Compound & Space group & Case & Functional & Remark & Result \\
\hline
Pt₂SSe & P4̄m2 & - & DFT (PBEsol) & - & computed bandgap energy 0.25 eV \\
MgSc2HfN4 & P2/m & - & PET-OMAD-S (machine-learned potential) & - & formation energy per atom -1.84 eV atom⁻¹ \\
AgIn₄AlSe₈ & P4̄2m & - & PET-OMAD-S (machine-learned potential) & without LO-TO splitting & top zone-centre optical mode 355 1/cm \\
Pb₂CdSnSe₄ & R3m & +1.6% strain applied along the [0001] axis & HSE06 hybrid DFT & - & cell volume per atom 27.4 Å³ per atom \\
Zn₂SeTe & P3m1 & under an applied pressure of 0.5 GPa & HISS & - & cell volume per atom 25.4 Å³ per atom \\
2H-CuAlO₂ & - & - & optB88-vdW & - & lowest Γ-point phonon frequency excluding acoustic modes (imaginary reported as negative) 72.38 1/cm \\
RbKAuAs & P21/m & -2.25% biaxial strain in the (010) plane, other dimensions held & DFT (PBEsol) & doubtful & static εr 12.1 \\
GaAl₂BSb₄ & Amm2 & - & HSE06 hybrid DFT & - & computed direct band gap 0.341 eV \\
Si₃Ge₂Sn & I4̄m2 & uniaxial [001] strain of +2.4%, laterally clamped & DFT (PBEsol) & - & energy relative to the unstrained structure 4.774 meV/atom; longitudinal stress in uniaxial tension (+) or compression (−) 2.845 GPa \\
Be3HgS3Se & R3m & - & r2SCAN meta-GGA & - & computed bandgap energy 0.64 eV \\
SrBiS₂Cl & C2/m & - & r2SCAN meta-GGA & - & cell volume per atom 29.4 Å³ per atom \\
SiGeN₂O & P1 & (001) in-plane biaxial strain of +1.5% & r2SCAN meta-GGA & - & energy relative to the unstrained structure 4.266 meV/atom; average in-plane stress (tensile positive) 3.777 GPa \\
K₃RbAg₂Sb₂ & Pm & - & r2SCAN meta-GGA & - & lowest Γ-point phonon frequency excluding acoustic modes (imaginary reported as negative) 51.76 1/cm \\
LaBiGa₂O₆ & Imm2 & - & r2SCAN meta-GGA & - & computed direct band gap 3.938 eV \\
Pb₂SiGe₃ & Cm & - & PET-OMAD-S (machine-learned potential) & without LO-TO splitting & top zone-centre optical mode 352 1/cm \\
CsGaH₂ & Cmcm & - & BLYP & doubtful: it includes the strain energy of another functional's geometry & formation energy per atom -0.36 eV atom⁻¹ \\